gas-phase dissociative electron attachment e⁻ + Ge(NMe2)3 → Ge(NMe2)2 + NMe2⁻ by r2SCAN-D4//ωB97X-D3(BJ) (remark: not checked against measurements) → thermochemical threshold energy at 0 K 0.64 eV
SiCl$_{2}$F$_{2}$ on the Ni/Si-terminated (111) surface of NiSi by r2SCAN+rVV10//rev-vdW-DF2 (remark: the same calculation in rev-vdW-DF2 missed its lab check) → adsorption energy (negative if bound) -0.37 eV, formation energy (against HF(g), SiH4(g), HCl(g) and H2(g)) -4.78 eV
amorphous HfO2 with 6.7 OH per nm², N atom (bonded to 2 C and Hf; one of 2 alike) of intact adsorbed Hf(NMe2)4, coverage 0.84 per nm² by r2SCAN+rVV10 (remark: one small patch, and a learned potential made the glass; at best metastable, as a reacted form is lower; a bond of the surface opens) → bond length N-C 1.45 Å, bond length N-Hf 2.07 Å, height above the adsorbate-free surface's top heavy atom 3.6 Å
dicobalt hexacarbonyl tert-butylacetylene adsorbed on bare AlN(10-10), coverage 0.59 per nm², reacted: 2 of its C on 1 N, 4 of its O on 1 Al, 1 of its Co on 1 Al, rearranged, and in the adsorbate 1 C-C and 1 Co-C bonds formed by rev-vdW-DF2//r2SCAN+rVV10 (remark: not checked against measurements; other products may be lower) → reactive adsorption energy from the gas (negative if exothermic) -5.67 eV
hydrogen interstitial defect in amorphous In-Ga-Zn oxide of metal composition In:Ga:Zn = 1:2:1 by HISS (remark: a learned potential made the glass; not checked against measurements; leaves out levels buried in the valence band; some of its traps are shallow in r2SCAN, and may ionise in a larger cell) → standard deviation over sites of the filled Kohn-Sham defect level (charge -1, as a hydroxyl beside two trapped electrons) 0.62 eV
gas-phase reaction Al(CH3)3 + Si(OCH3)(OSiH3)3 → Al(CH3O)(CH3)2 + Si(CH3)(OSiH3)3, second reactant: a molecular model of a methoxy group; surface modeled: silica by transition-state theory with Eckart tunneling on PW6B95-D3(BJ)//ωB97X-D3(BJ) (remark: not checked against measurements) → log10 of the rate constant in cm³ molecule⁻¹ s⁻¹ (100 °C, high-pressure limit) -19.9, log10 of the rate constant in cm³ molecule⁻¹ s⁻¹ (200 °C, high-pressure limit) -19.2, log10 of the rate constant in cm³ molecule⁻¹ s⁻¹ (300 °C, high-pressure limit) -18.8, log10 of the rate constant in cm³ molecule⁻¹ s⁻¹ (400 °C, high-pressure limit) -18.4
pair of neutral Sn and Cs atoms in vacuum, lowest-energy state found, separate α and β spatial orbitals by scalar-relativistic r2SCAN → net number of unpaired spins (0.35 Å apart) 3, net number of unpaired spins (0.45 Å apart) 1, net number of unpaired spins (0.5 Å apart) 1, net number of unpaired spins (0.6 Å apart) 3, net number of unpaired spins (0.7 Å apart) 1, net number of unpaired spins (0.8 Å apart) 3
clean RuAl(110), Si atom (bonded to 2 H and 2 N, and to 2 Ru of the surface) of intact adsorbed SiH2(NMe2)2, 1.00 nm⁻² coverage by RPBE ΔSCF on r2SCAN+rVV10 geometries (remark: its lab check passed, but had no case like this; at best metastable, as a reacted form is lower) → core-level Si 2p3/2 binding energy (from the Fermi level, calibrated to one measured line) 100.02 eV
electron-impact fragmentation of free [InF$_{3}$]2 into the InF$_{3}$⁺ cation and the InF$_{3}$⁻ anion by r2SCAN-D4//ωB97X-D3(BJ) (remark: not checked against measurements) → thermochemical threshold energy at 0 K 12.12 eV
CF$_{2}$ adsorbed on Si(111)-(1×1)-H with monolayer H termination of the top Si atoms, coverage 0.87 per nm², reacted: CHF2 (with H from the surface, on Si) by r2SCAN+rVV10 (remark: not checked against measurements; other products may be lower) → reactive adsorption energy from the gas (negative if exothermic) -2.75 eV
SiCl adlayer on the Si-terminated NbSi$_{2}$(10-12) surface, surface cell area 1.53 nm² by optB88-vdW//rev-vdW-DF2 (remark: not checked against measurements; the surface itself rearranges; at best metastable in rev-vdW-DF2) → mean formation energy per adsorbate (11.1 per nm², against SiH4(g), HCl(g) and H2(g)) -0.87 eV
unimolecular decomposition of SnOBr(g) to SnO(g) and Br(g) by r2SCAN-D4//ωB97X-D3(BJ) (remark: not checked against measurements) → bond dissociation energy at 0 K 1.60 eV
Ru(0001) with its terrace covered by 1.0 F per nm², etch step *RuF5 + *F → RuF6(g) (the Ru is an adatom, and takes F from the terrace), 1.01 nm² surface cell by RPBE//r2SCAN+rVV10 (remark: not checked against measurements; the open-shell product is less sure) → reaction energy (to the separated products) 3.90 eV, desorption energy of the gaseous product (from its lowest adsorbed form found) 3.15 eV
HCl adsorbed on bare rutile SnO2(110), coverage 0.78 per nm², reacted: split into Cl (on Sn) and H (on O), 1 Cl-H bond opened by RPBE-D3//r2SCAN+rVV10 (remark: not checked against measurements; depends on the slab's thickness) → reactive adsorption energy from the gas (negative if exothermic) -2.02 eV
single Mn atom on freestanding pristine monolayer 1T-PtSe$_{2}$ by rev-vdW-DF2 on r2SCAN+rVV10 geometries (remark: not checked against measurements; may not be converged; a trap on the path costs more to leave; assumes that the spin changes freely) → barrier to pass through the sheet from where it lands 0.72 eV
P42/nmc-phase HfO$_{2}$ with 12.5% Al and 6.25% Ti cation substitution, compensated by vacancies on 3.12% of the O sites, cell and ions relaxed to zero stress, single Hf$_{26}$Al$_{4}$Ti$_{2}$O$_{62}$ SQS cell by r2SCAN+rVV10 (remark: not checked against measurements; the tetragonal cell is distorted, and is tetragonal only on average) → mean optical permittivity 4.60
first transition state in the aqueous cleavage of the Si-Si bond of Si(SiH3)2(OH)-SiH3 (a cluster model of silicon) by HF, 4 further explicit waters, etchant at 1 mol/L, associative path; at this point: Si-F forms by ωB97M-V/SMD//B3LYP-D4 → Si-Si Wiberg bond order (bond to the leaving group) 0.90, intrinsic atomic orbital charge on the central Si 0.61 e, intrinsic atomic orbital charge on the leaving Si 0.28 e, Si-F Wiberg bond order (forming bond) 0.18
amorphous In-Ga-Zn oxide (In:Ga:Zn = 3:1:2), O atom (bonded to 3 In and 1 Zn; 2.83 Å from the defect) at an O vacancy holding one H (charge +1; as H on metal; the missing O was bonded to 3 In; nearest metals In at 2.0 Å, In at 2.3 Å, In at 2.5 Å, Zn at 3.6 Å and In at 3.7 Å) by r²SCAN (remark: such values missed their lab check; a learned potential made the glass) → quadrupole coupling C_Q of ¹⁷O -2.52 MHz, field-gradient asymmetry η 0.54
amorphous InGaZnO$_{4}$ cooled from the melt at 3 K/ps, O atom (bonded to 1 In and 2 Ga; 3.16 Å from the defect) at an O vacancy (charge +2; the missing O was bonded to 1 In, 1 Ga and 1 Zn; nearest metals Ga at 2.2 Å, In at 2.3 Å, Zn at 2.3 Å, Zn at 2.7 Å and Zn at 3.2 Å) by r²SCAN (remark: not checked against measurements; a learned potential made the glass; without the cell's charged background, about 0.2 eV higher per unit of positive charge; with the core hole its sign may differ) → initial-state O 1s binding-energy shift (relative to its element's mean in the defect-free film) -0.09 eV, initial-state O 1s binding-energy shift (relative to the same atom without the defect) 0.14 eV
HfSiO$_{4}$ (space group I4$_{1}$/amd), $\mathrm{V_{O}}$, total spin moment of 0 μB in the -2 charge state and 1 μB in the -3 charge state by HISS (remark: the spin is unsure; a lower electronic state was found; such values missed their lab check) → emission width at 0 K (hole capture at charge -3) 0.57 eV
reaction CH$_{2}$CHCHCO* + O* → CHCHCHCO* + OH* on the Rh(111) surface by harmonic transition-state theory on optB88-vdW//rev-vdW-DF2 (remark: the same calculation in rev-vdW-DF2 missed its lab check on barriers) → log10 of the forward rate constant in s⁻¹ (200 °C, per site at unit coverages) -3.2, log10 of the forward rate constant in s⁻¹ (300 °C, per site at unit coverages) -0.3, log10 of the forward rate constant in s⁻¹ (400 °C, per site at unit coverages) 1.7, log10 of the backward rate constant in s⁻¹ (300 °C, per site at unit coverages) 2.6
gaseous SiMe3(acac)⁺, doublet, in loosely held pieces, cation of: (acetylacetonato)trimethylsilane by ωB97X-D3(BJ) → shortest Si-C distance 1.829 Å, shortest Si-O distance 1.704 Å
wurtzite BeO (space group P6$_{3}$mc), $\mathrm{Zn_{Be}}$, isotropic average, with 1e20 neutral defects per cm³ by r2SCAN + T-matrix and Boltzmann transport (remark: this method missed its lab check) → lattice thermal conductivity at 200 K 218 W/(m K), lattice thermal conductivity at 400 K 139 W/(m K), lattice thermal conductivity at 600 K 97.0 W/(m K)
wet-etch step in which aqueous HF$_{2}$⁻ breaks the Si-N bond of the SiCN cluster model Si(CH$_{3}$)$_{2}$(NH$_{2}$)-NHSiH$_{3}$, associative attack at 1 molar etchant, with 3 more water molecules included explicitly by ωB97M-V/C-PCM//B3LYP-D4 (remark: this method missed its lab check; the change with temperature is unreliable; probably overstates the barrier, as another protonated group would leave first; ωB97M-V's Si-N barriers are far below those from measured etch rates) → log10 of the Eyring rate per bond in s⁻¹ (80 °C, 1 mol/L of etchant) -0.2